Calculations on GaAs (F-43m) with F on 6.25% of the As sites (1.4×10²¹ cm⁻³) (periodic dopants (q = 0, site sym. mm2), undoped r2SCAN cell, w/o SOC) with TASK on r²SCAN geometries (remark: not checked against measurements; the host is distorted throughout the cell; other states lie between the host-like edges) yield a calculated dopant-induced band-gap change ΔE_g between host-derived band edges of 0.310 eV. With r2SCAN, we obtain for Zn-site-doped InGaZnO4 (R3m, Y/(Y + Zn) = 6.25 at.%, N_Y = 7.7×10²⁰ cm⁻³) (periodically doped crystal, Ga and Zn segregated by layer, neutral dopants, cell held at the pristine r2SCAN size and shape, no spin-orbit interaction) (remark: the same calculation in HSE06 missed its lab check) a calculated dopant-induced band-gap change ΔE_g between host-derived band edges of 0.084 eV. Calculations on Ce-substituted anatase TiO2 (I41/amd) ([Ce] = 9.1×10²⁰ cm⁻³, 3.12% of Ti sites) (neutral dopants in a periodic supercell, undoped r2SCAN lattice parameters, without SOC) with TASK on r²SCAN geometries (remark: the same calculation in HSE06 missed its lab check) yield a calculated dopant-induced band-gap change ΔE_g between host-derived band edges of 0.051 eV. Calculations on ZnO (P63mc) with Sc on 1.39% of the Zn sites (5.9×10²⁰ cm⁻³) (periodic array of neutral dopants, at the undoped r2SCAN lattice, no spin-orbit coupling) with r2SCAN (remark: the same calculation in HSE06 missed its lab check) yield a calculated dopant-induced band-gap change ΔE_g between host-derived band edges of 0.029 eV. With TASK on r²SCAN geometries, we obtain for SnO2 (P42/mnm) with Pb on 2.08% of the Sn sites (5.7×10²⁰ cm⁻³) (periodic array of neutral dopants, at the undoped r2SCAN lattice, no spin-orbit coupling) (remark: the same calculation in HSE06 missed its lab check) a calculated dopant-induced band-gap change ΔE_g between host-derived band edges of -0.104 eV. With TASK on r²SCAN geometries, we obtain for InN (space group P63mc) doped with 2.0×10²¹ cm⁻³ S (6.25% of the N sublattice) (neutral dopants in a periodic supercell, undoped r2SCAN lattice parameters, without SOC) (remark: the same calculation in HSE06 missed its lab check) a calculated dopant-induced band-gap change ΔE_g between host-derived band edges of -0.009 eV. With LAK on r²SCAN+rVV10 geometries, we obtain for 2H-stacked MoSe2 (P63/mmc) in which chlorine substitutes for 1% of the selenium atoms (impurity density 3.2×10²⁰ cm⁻³) (bulk layered material, dopants in the neutral charge state, periodically repeated, pristine-host r2SCAN+rVV10 cell, 3m point symmetry at the dopant site, without SOC) (remark: the same calculation in HSE06 missed its lab check; another form is close in energy, and other methods may prefer it; its carriers are neither clearly free nor bound) a calculated dopant-induced band-gap change ΔE_g between host-derived band edges of -0.016 eV. Calculations on Zn2SnO4 (P4122) with Ge on 25% of the Sn sites (3.1×10²¹ cm⁻³) (periodic array of neutral dopants, at the undoped r2SCAN lattice, no spin-orbit coupling) with HSE06 on r²SCAN geometries (remark: this method missed its lab check; other states lie between the host-like edges) yield a calculated dopant-induced band-gap change ΔE_g between host-derived band edges of -0.052 eV. With TASK on r²SCAN geometries, we obtain for In2O3 (Ia-3) with Sc on 1.56% of the In sites (4.8×10²⁰ cm⁻³) (periodic array of neutral dopants, site beside 6 O, at the undoped r2SCAN lattice, site symmetry 2, no spin-orbit coupling) (remark: the same calculation in HSE06 missed its lab check; another form is close in energy, and other methods may prefer it) a calculated dopant-induced band-gap change ΔE_g between host-derived band edges of 0.047 eV. Calculations on cubic BN (F-43m) with Sn on 6.25% of the B sites (5.3×10²¹ cm⁻³) (periodic array of neutral dopants, at the undoped r2SCAN lattice, no spin-orbit coupling) with TASK on r²SCAN geometries (remark: the same calculation in HSE06 missed its lab check) yield a calculated dopant-induced band-gap change ΔE_g between host-derived band edges of -0.429 eV. With TASK on r²SCAN geometries, we obtain for Y-substituted beta-Ga2O3 (C2/m, Ga-site fraction 1.67%, dopant concentration 6.3×10²⁰ cm⁻³) (periodic neutral impurity centers, 6 O in the first coordination shell, pristine r2SCAN lattice vectors, non-SOC calculation) (remark: the same calculation in HSE06 missed its lab check) a calculated dopant-induced band-gap change ΔE_g between host-derived band edges of 0.066 eV. With TASK on r²SCAN geometries, we obtain for Pb-substituted 4H-SiC (P63mc, 2.78% of Si atoms replaced, dopant density 1.3×10²¹ cm⁻³) (periodically repeated neutral dopants, h site coordinated by 4 C, r2SCAN lattice constants of the pristine host, site symmetry 3m, no SOC) (remark: the same calculation in HSE06 missed its lab check; another form is close in energy, and other methods may prefer it) a calculated dopant-induced band-gap change ΔE_g between host-derived band edges of -0.042 eV. Calculations on InGaZnO4 (space group R3m) doped with 1.4×10²¹ cm⁻³ V on 11.1% of the In sites (crystalline, Ga and Zn in distinct layers, ordered neutral dopants, lattice constants fixed at pristine r2SCAN values, dopant site symmetry m, SOC neglected) with TASK on r²SCAN geometries (remark: not checked against measurements; another form is close in energy, and other methods may prefer it; the relaxation didn't fully converge; other states lie between the host-like edges) yield a calculated dopant-induced band-gap change ΔE_g between host-derived band edges of 0.113 eV. With TASK on r²SCAN geometries, we obtain for Si-doped α-Ga2O3 (space group R-3c), 1.56% Si on the Ga sublattice, 6.5×10²⁰ cm⁻³ (neutral dopants in a periodic supercell, undoped r2SCAN lattice parameters, without SOC) (remark: the same calculation in HSE06 missed its lab check) a calculated dopant-induced band-gap change ΔE_g between host-derived band edges of -0.038 eV. With LAK on r²SCAN geometries, we obtain for AlSb (F-43m) with a substitutional cadmium concentration of 1.1×10²¹ cm⁻³ (6.25% of the aluminum sublattice) (ordered neutral dopants, r2SCAN+rVV10 lattice parameters of the pristine host, spin-orbit coupling neglected) (remark: the same calculation in HSE06 missed its lab check) a calculated dopant-induced band-gap change ΔE_g between host-derived band edges of -0.092 eV. Calculations on Ge-doped cubic SrTiO3 (Pm-3m) with 12.5% of the Ti sites substituted (2.1×10²¹ cm⁻³) (neutral dopants in a periodic supercell, undoped r2SCAN lattice parameters, without SOC) with TASK on r²SCAN geometries (remark: the same calculation in HSE06 missed its lab check) yield a calculated dopant-induced band-gap change ΔE_g between host-derived band edges of 0.013 eV. Calculations on heavily doped BAs (F-43m) with 1.56% substitution of B by C ([C] = 5.7×10²⁰ cm⁻³) (neutral dopants in a periodic supercell, undoped r2SCAN lattice parameters, without SOC) with TASK on r²SCAN geometries (remark: the same calculation in HSE06 missed its lab check; its carriers are neither clearly free nor bound) yield a calculated dopant-induced band-gap change ΔE_g between host-derived band edges of -0.058 eV. With r2SCAN, we obtain for Si3Ge (P-4m2) containing 1.5×10²¹ Tl atoms/cm³ in place of 4.17% of the Si atoms (chemically ordered alloy, neutral supercell dopants, site coordinated by 2 Si + 2 Ge, host r2SCAN lattice constants, mm2 site symmetry, SOC neglected) (remark: the same calculation in HSE06 missed its lab check; another form is close in energy, and other methods may prefer it) a calculated dopant-induced band-gap change ΔE_g between host-derived band edges of -0.230 eV. Calculations on heavily doped SiGe (F-43m) with 3.12% substitution of Ge by O ([O] = 7.3×10²⁰ cm⁻³) (ordered alloy, periodic array of neutral dopants, at the undoped r2SCAN lattice, site symmetry mm2, no spin-orbit coupling) with TASK on r²SCAN geometries (remark: not checked against measurements; other states lie between the host-like edges) yield a calculated dopant-induced band-gap change ΔE_g between host-derived band edges of 0.088 eV. Calculations on O-doped 4H-SiC (P6₃mc, 1.56% of C sites substituted, 7.6×10²⁰ cm⁻³) (charge-neutral periodic doping, quasicubic site bonded to 4 silicon atoms, cell fixed to the undoped r2SCAN lattice, dopant site symmetry m, no spin-orbit interaction) with r2SCAN (remark: not checked against measurements; another form is close in energy, and other methods may prefer it; other states lie between the host-like edges) yield a calculated dopant-induced band-gap change ΔE_g between host-derived band edges of 0.062 eV. Calculations on BP (F-43m) with Se on 6.25% of the P sites (2.7×10²¹ cm⁻³) (periodic array of neutral dopants, at the undoped r2SCAN lattice, no spin-orbit coupling) with LAK on r²SCAN geometries (remark: the same calculation in HSE06 missed its lab check) yield a calculated dopant-induced band-gap change ΔE_g between host-derived band edges of -0.025 eV. With r2SCAN, we obtain for In2O3 (Ia-3) doped on In sites at an atomic ratio P/(P + In) = 6.25% (1.9×10²¹ cm⁻³) (uncharged dopants in a regular array, each next to 6 oxygen atoms, r2SCAN lattice as before doping, point symmetry 2 at the dopant, SOC ignored) (remark: the same calculation in HSE06 missed its lab check; the host is distorted throughout the cell) a calculated dopant-induced band-gap change ΔE_g between host-derived band edges of -0.066 eV. With r2SCAN, we obtain for heavily doped SiGe (F-43m) with 1.56% substitution of Ge by Be ([Be] = 3.7×10²⁰ cm⁻³) (non-SOC calculation, ordered alloy host at its undoped r2SCAN lattice constants, periodic neutral impurity array) (remark: the same calculation in HSE06 missed its lab check) a calculated dopant-induced band-gap change ΔE_g between host-derived band edges of -0.065 eV. With TASK on r²SCAN geometries, we obtain for GaAlAs2 (P-4m2) containing 1.4×10²¹ Si atoms/cm³ in place of 12.5% of the Ga atoms (non-SOC calculation, ordered alloy host at its undoped r2SCAN lattice constants, periodic neutral impurity array) (remark: the same calculation in HSE06 missed its lab check) a calculated dopant-induced band-gap change ΔE_g between host-derived band edges of -0.116 eV.